Computed values

crystal & symmetry & case & method & remark & DOS near E$_F$ (about ±0.2 eV) [states/eV per atom] \\
\hline
rock-salt lanthanum monoarsenide & - & uniaxial strain ε = +0.5% along [111] & revPBE+D3(BJ) & doubtful & 0.114 \\
MnP-type nickel monogermanide & - & -2% equibiaxial strain in (010) & WC & - & 0.306 \\
TiTaSiGe & Pmm2 & - & DFT-PBEsol & - & 0.501 \\
TiMoS3Se & P3m1 & -1% uniaxial strain along [11-20] & r²SCAN+rVV10 & doubtful: the average over energy may be far from the value at the Fermi level itself, and can even change the other way & 0.113 \\